Task: estimate the LDA result for Ag1 Al2 Cu1 Te4 (#82).
Answer: alloy formation enthalpy from the I-42d parent compounds CuAlTe2 and AgAlTe2 4.26 meV/atom